Simulation summary

At the RPBE on r2SCAN geometries level, Rh migration by the vacancy mechanism in IrSi in Pnma (on Ir's site, paired with a vacancy of Ir, axes b < a < c) (remark: the same calculation in r2SCAN missed its lab check; an upper bound) shows an activation energy for diffusion with a frozen-in vacancy concentration of 2.55 eV.